Computed values

Task: estimate the HSE result for Rb2Cu3AlS4 [Ibam].
Answer: calculated minimum direct band gap 3.07 eV and calculated SOC-corrected band gap 3.00 eV

Q: What does HSE give for Lu3CuSiS7 [P63]?
A: The calculated minimum direct band gap is 3.09 eV and the calculated SOC-corrected band gap is 3.07 eV.

Task: estimate the HSE result for MgAu2I4 [P2/m].
Answer: calculated minimum direct band gap 3.44 eV

Q: What does HSE give for Zn4PSeSBr [I-4]?
A: The calculated minimum direct band gap is 2.74 eV and the calculated SOC-corrected band gap is 2.67 eV.

Q: What does HSE give for PdH2TeO6 [P1]?
A: The calculated minimum direct band gap is 3.46 eV.

Task: estimate the HSE result for NaB4N4H [P2_1/c].
Answer: calculated minimum direct band gap 4.83 eV

Q: What does r²SCAN give for BeAl2GeN4 [I-42m]?
A: The calculated minimum direct band gap is 3.87 eV.

Task: estimate the HSE result for Te2O5 (ditellurium pentoxide) [P2_1].
Answer: calculated minimum direct band gap 3.54 eV and calculated SOC-corrected band gap 3.28 eV